HSE06+rVV10 on r²SCAN+rVV10 geometries run on one Ca atom on free-standing pristine monolayer 1T-PtS2 (remark: not checked against measurements) finished: barrier to pass through the sheet from where it lands = 3.27 eV, barrier to pass through the sheet from its deepest site = 3.46 eV
PBEsol on r²SCAN geometries run on amorphous Al2O3 between W(110) electrodes with 6.2 more O per nm², model's 6 W atoms bonded to six W and two O in the electrode in a stack (remark: atoms' shifts narrowly missed their lab check; one small model of the interface; the stack has a lower, rebuilt form) finished: mean initial-state W 4f binding-energy shift (relative to the mean line inside the electrode) = 0.35 eV, lowest initial-state W 4f binding-energy shift (relative to the mean line inside the electrode) = 0.30 eV, highest initial-state W 4f binding-energy shift (relative to the mean line inside the electrode) = 0.42 eV
optB88-vdW//r²SCAN+rVV10 run on methylated amorphous SiO2 (a model of SiOCH), with 2.8 Si-CH3 and 1.4 OH per nm², carrying the product of O-H* + Ru(EtCp)2 → O-Ru(EtCp)* + EtCpH, H2 adsorbed, supercell area of 1.45 nm² (remark: not checked against measurements; one patch of a glass that a learned potential made; the precursor's own reaction is doubtful; the slab may have a lower form) finished: molecular adsorption energy (negative if bound) = -0.41 eV
transition-state theory on HSE06-D3(BJ)//r²SCAN+rVV10 run on amorphous HfO2 surface with an OH density of 6.7 nm⁻², reaction [C4H9O3P]H* + Ru(EtCp)2 → [C4H9O3P]Ru(EtCp)* + EtCpH (Ru(EtCp)2 = bis(ethylcyclopentadienyl)ruthenium) at a full inhibitor layer of butylphosphonic acid (bound by BuPO3H2 + OH* → PC4H10O3* + H2O; 3.3 per nm²), less one molecule per cell,, in-plane cell area 1.19 nm², pressure of the gas 10 Pa (remark: not checked against measurements; from a constrained structure, not a true saddle; one patch of a glass that a learned potential made; with estimated vibrations) finished: log10 of the net rate per site in s⁻¹, ignoring competing reactions (150 °C) = -25.5, log10 of the net rate per site in s⁻¹, ignoring competing reactions (250 °C) = -19.3, log10 of the net rate per site in s⁻¹, ignoring competing reactions (350 °C) = -16.5
r²SCAN-D4//ωB97X-D3(BJ) run on gas-phase DI channel e⁻ + C2F5Cl → 2e⁻ + CF3CFCl⁺ + F, parent molecule: chloropentafluoroethane finished: thermochemical threshold energy at 0 K = 13.80 eV
ωB97M-V//ωB97X-D3(BJ) run on polar dissociation of an isolated CoCl2(C2H4) molecule to CoCl2⁻ and C2H4⁺ by electron impact (remark: not checked against measurements) finished: thermochemical threshold energy at 0 K = 8.23 eV
HSE06 run on wurtzite AlN in P63mc, #186, magnesium-hydrogen pair (Mg(Al)–H(i)), minimum-energy configuration at every charge state (remark: the pair may not be bound; not checked against measurements) finished: lowest principal value of the elastic dipole (positive if it expands the crystal) (charge -2, Fermi level at the valence band top) = 1.8 eV, middle principal value of the elastic dipole (positive if it expands the crystal) (charge -2, Fermi level at the valence band top) = 18.5 eV, highest principal value of the elastic dipole (positive if it expands the crystal) (charge -2, Fermi level at the valence band top) = 19.2 eV
ωB97X-D3(BJ) run on gaseous Zn(OH)2⁻, doublet, anion of: dihydroxozinc finished: zero-point energy = 0.669 eV, lowest harmonic wavenumber = 121 cm-1, highest harmonic wavenumber = 3886 cm-1
transition-state theory on r²SCAN+rVV10 run on bare Ru(0001), reaction RuO4 → RuO3* + O* at a full inhibitor layer of trimethoxy(propyl)silane (bound by Si(nPr)(OMe)3 → SiC6H15O3* + ½ H2; 1.9 per nm²), 1.57 nm² cell, gas at 10 Pa (remark: not checked against measurements; a structure isn't fully relaxed; from a constrained structure, not a true saddle; with estimated vibrations) finished: log10 of the reverse rate constant in s⁻¹ (250 °C) = 12.2, log10 of the reaction probability per collision (250 °C) = 0.0
PBEsol run on wurtzite AlN with Sb on 25% of the cation sites, stress-free, one quasi-random Al36Sb12N48 cell (remark: the same calculation in r2SCAN+rVV10 missed its lab check) finished: electromechanical coupling kt² = 0.1 %
scalar-relativistic r²SCAN run on an isolated pair of neutral B and Hf atoms, lowest electronic state found, classical scattering by the repulsive part of the potential, B striking Hf at rest, by laboratory energy (remark: not checked against measurements) finished: nuclear stopping cross section (at 106 eV) = 28.2 eV Å², nuclear stopping cross section (at 318 eV) = 49.7 eV Å², nuclear stopping cross section (at 1061 eV) = 79.6 eV Å², nuclear stopping cross section (at 3182 eV) = 109 eV Å²
PBEsol run on Ruddlesden-Popper Sr3Ti2O7 with 1 Sr replaced by Pb per 2 formula units, stress-free, space group P1, the ideal Ruddlesden-Popper cell's axes a ≤ b, single domain at 0 K and fixed strain (remark: the same calculation in r2SCAN+rVV10 missed its lab check; the cell is polar, so this may be a frozen ferroelectric's response) finished: permittivity between fields of ±1 MV/cm (along a) = 163, polarization induced by 1 MV/cm (along a, in the stiffer sense) = 13.85 μC/cm², energy density stored at 1 MV/cm (along a, in the stiffer sense) = 5.79 J/cm³, polarization induced by 1 MV/cm (along a, in the softer sense) = 14.75 μC/cm², energy density stored at 1 MV/cm (along a, in the softer sense) = 5.91 J/cm³
HSE06 + Boltzmann transport with a constant mean free path run on tetragonal AuHf in P4/nmm, #129, r2SCAN-relaxed structure (remark: the same calculation in r2SCAN missed its lab check) finished: apparent carrier density from the size of the mean Hall coefficient at 295 K = 5.96 ×10²² cm⁻³, Hall mobility at 295 K per nm of mean free path = 0.709 cm²/(V s)
r²SCAN+rVV10 run on InGaZnO4 (amorphous, bare surface), C atom (bonded to 2 H, C and In, and to Zn of the surface) of intact adsorbed InEt3, coverage 0.86 × 10¹⁴ cm⁻² (remark: one small patch, and a learned potential made the glass; at best metastable, as a reacted form is lower) finished: bond length C-H = 1.10 Å, bond length C-C = 1.52 Å, bond length C-In = 2.31 Å, bond length C-Zn (to the surface) = 2.28 Å, height above the adsorbate-free surface's top heavy atom = 0.6 Å
r²SCAN+rVV10 run on protonic defect bonded to O at the (010) 180° domain wall of ferroelectric orthorhombic HfO2 (space group Pca2₁), defect of charge +1 at the 3-coordinated O site (0.25, 0.75, 0.25) in paraelectric parent coordinates, one per 53 Å² of wall, tetragonal pattern unreversed, polar layers unshifted (remark: the proton changes its anion as the wall passes) finished: shortest bond of H (at its best place at the wall) = 0.97 Å, Bader charge of H (at its best place at the wall) = 0.57 e, shortest bond of H (in its preferred domain) = 0.97 Å, Bader charge of H (in its preferred domain) = 0.57 e
r²SCAN+rVV10 run on clean (010) face of orthorhombic NiSi (Pnma, shortest axis b), C atom (in C4H10Al; bonded to 2 H, C and Al, and to Ni of the surface) of reacted AlEt3 (split into C4H10Al (on Ni) and C2H5 (on Si)), coverage 0.89 × 10¹⁴ cm⁻² (remark: the thin slab distorts; the surface is metastable, as it has a lower form; other products may be lower) finished: bond length C-H = 1.10 Å, bond length C-C = 1.53 Å, bond length C-Al = 2.13 Å, bond length C-Ni (to the surface) = 2.22 Å, height above the adsorbate-free surface's top heavy atom = 2.4 Å
B2GP-PLYP-D3(BJ)//ωB97X-D3(BJ) run on gaseous IrCp(CO)(PMe3), name: carbonyl(cyclopentadienyl)(trimethylphosphine)iridium (remark: not checked against measurements; the ion is at best metastable) finished: anion vertical detachment energy = 0.78 eV
HSE06-D3(BJ)//r²SCAN+rVV10 run on amorphous Si3N4, surface groups: 4.3 NH2/nm² + 4.3 NH/nm², bis(ethylcyclopentadienyl)ruthenium adsorbed on a full inhibitor layer of CF3COOH (bound by CF3COOH + NH2* → C2O2F3* + NH3; 3.4 per nm²), less one molecule per cell,, supercell area of 1.16 nm² (remark: not checked against measurements; one patch of a glass that a learned potential made; the slab has a lower form) finished: molecular adsorption energy (negative if bound) = -0.81 eV
r²SCAN+rVV10//rev-vdW-DF2 run on reaction Ni(tmeda)(C2H4)Cl* → Ni(tmeda)Cl* + C2H4* on Al/Ni-terminated NiAl(110), tmeda: tetramethylethylenediamine (remark: this method puts whole depositions too far uphill; a bond is so stretched that an adsorbate may be little more than its pieces) finished: reaction energy (each species adsorbed separately) = -0.56 eV
transition-state theory on rev-vdW-DF2//r²SCAN+rVV10 (no better than guessing on published processes) run on bare Mo(110) vs. a-SiO2 (4.1 OH/nm²), initial uptake of GaCl3 after the inhibitor aniline (100 Pa; a full layer wherever it stays), precursor partial pressure 10 Pa (remark: this method missed its lab check on sticking probabilities; first steps on ideal surfaces, not a film's selectivity; one patch of a glass that a learned potential made; the limits are for a further step that takes 1 s or no time; the slab has a lower form; this approach missed its lab check on selectivity; uptake on Mo(110) is rough) finished: lower limit of log10 of the uptake rate on Mo(110) over that on SiO2 (150 °C) = -6.1, lower limit of log10 of the uptake rate on Mo(110) over that on SiO2 (250 °C) = -7.5, lower limit of log10 of the uptake rate on Mo(110) over that on SiO2 (350 °C) = -8.1, upper limit of log10 of the uptake rate on Mo(110) over that on SiO2 (150 °C) = 1.0, upper limit of log10 of the uptake rate on Mo(110) over that on SiO2 (250 °C) = 1.5, upper limit of log10 of the uptake rate on Mo(110) over that on SiO2 (350 °C) = 2.0
HSE06-D3(BJ)//r²SCAN+rVV10 with a CCSD(T) cluster correction run on Si(111) covered by 1 ML H (one per top Si atom), etch step (*Si)SiF3 + HF(g) + NH3(g) → *SiH + NH3(g) + SiF4(g) (HF breaking the last Si-Si back bond, with NH3 as the proton's relay; once the site has reacted with 2 HF), cell area 1.15 nm² (remark: r2SCAN+rVV10 missed its lab check on barriers) finished: activation barrier (from the adsorbed state) = 0.47 eV, transition-state energy (relative to the separated reactants) = -0.33 eV, reverse barrier (from the adsorbed products) = 1.90 eV, overall barrier (largest rise from any state to a later one, desorption included) = 0.47 eV
r2SCAN run on cubic Cu in Fm-3m, #225, isolated 0.76 nm thick (110) slab, slab of 6 atomic layers, ordered O adlayer (5.5 atoms/nm²) on the top surface (remark: not checked against measurements) finished: adsorption energy per O atom (against ½ O2, negative if bound, without zero-point energy) = -1.72 eV
ωB97M-V//r²SCAN+rVV10 with a CCSD(T) cluster correction run on Ge(110) surface with its remaining dangling bonds terminated by H, reaction SnH3* → SnH* + H2(g) (elimination from an adsorbed fragment; the group's H leaves with one of its own H atoms) at two bonded surface atoms (Ge-SnH3 and Ge-H), surface supercell of 1.36 nm² (remark: not checked against measurements; a higher saddle may lie on the way; the surface rearranged as it relaxed) finished: activation barrier = 1.61 eV, reverse barrier (from the adsorbed products) = 1.12 eV
r²SCAN + T-matrix and Boltzmann transport run on zinc-blende GeSi, germanium-site gallium (Ga(Ge)), ordered cell, defect charge -1, defect density 1e20 cm⁻³, scattering by free carriers not included (remark: this method missed its lab check on dopants that give free carriers; the real, disordered material conducts heat much less well) finished: reduction of the lattice thermal conductivity at 300 K = 9.8 %, added thermal resistivity at 300 K = 0.85 m K/kW
r²SCAN+rVV10 run on a single Ru adatom on W(110) with Zn in a quarter of its top layer (remark: this method missed its lab check on metal adatoms; the added element's arrangement is assumed) finished: adsorption energy from the free atom (negative if bound) = -6.503 eV
LC-ωPBE-D3(BJ)/SMD//B3LYP-D4 run on the aqueous cleavage of the In-O bond of [In(OH)3-OSi(OH)3]⁻ (a cluster model of a silicate of In) by OH⁻, 3 further explicit waters, etchant at 1 mol/L, hydrolysis (remark: this method missed its lab check; the change with temperature is unreliable; continuum solvation is poor at so high a charge; the metal has fewer neighbors than in many solids, so may react far more easily than its film; the metal may hold too few waters; ωB97M-V's barriers on metals are below measured ones; forms with a further bridge, which can be much lower, were left out) finished: log10 of the Eyring rate per bond in s⁻¹ (80 °C, 1 mol/L of etchant) = 6.4
HSE06 run on tetragonal PbTiO3 in P4mm, Si on O's site, on the 1b site with 1 Ti neighbours at a mean 1.76 Å (remark: this charge state isn't settled) finished: distance from the Si atom to its nearest neighbour, O (charge +6) = 1.68 Å, displacement of the Si atom from the lattice site (charge +6) = 3.56 Å, distance from the Si atom to its nearest neighbour, Ti (charge -2) = 2.31 Å, displacement of the Si atom from the lattice site (charge -2) = 0.16 Å
rev-vdW-DF2 run on cyclo[CCCHCHCH](ads) → CHCHCHCC(ads) on Mo(111) finished: C-C distance in the transition state (breaking bond) = 1.89 Å, magnitude of the transition state's imaginary frequency (rigid slab) = 381 cm-1, net Bader charge on the adsorbate in the transition state = -1.80 e, zero-point correction to the forward barrier = -0.09 eV
r²SCAN+rVV10//PBE0-D3(BJ) run on the gas-phase reaction ZrF3 → ZrF2 + F (remark: not checked against measurements; a ground state's spin is unsure) finished: reaction enthalpy at 298 K = 672.6 kJ/mol
ωB97M-V//ωB97X-D3(BJ) run on gas-phase ligand exchange IrCp(CO)2 + Al(CH3)3 → Ir(CH3)(CO)2 + Al(CH3)2Cp (remark: not checked against measurements; one step's saddle wasn't found in DFT) finished: transition-state enthalpy at 298 K (relative to the separated reactants, singlet path, step 1 of 2) = 103.5 kJ/mol
r2SCAN run on N at the coincidence interface of Rh(111) with β-Si3N4(0001), one solute atom per 1.56 nm², matched at 25:3 surface cells, rotated by 30°, Si3N4 strained by 2% and 2% (remark: not checked against measurements; an idealized interface, with no sites tried inside the Si3N4) finished: segregation energy from an interstitial site in bulk Rh (negative if bound) (most stable site) = -1.44 eV
PBE0-D3(BJ) on r²SCAN+rVV10 geometries run on a-SiCN:H with 39 at.% H (modeled as Si36N22C28H54), reaction Si-CH3 + NH3 → Si-NH2 + CH4 of one molecule with one Si-CH3 bond, scission of a representative 1.87 Å bond, with 1 N and 3 C around the attacked silicon and 3 H and 1 Si around the leaving carbon, whose other bonds lie 105°, 113° and 116° from it (remark: the glass is a bond-switching model) finished: computed gap of the cell at Γ (before the molecule comes) = 5.46 eV, computed gap of the cell at Γ (with the molecule beside it, before it reacts) = 5.08 eV, computed gap of the cell at Γ (at the transition state) = 4.30 eV, computed gap of the cell at Γ (in the product) = 5.46 eV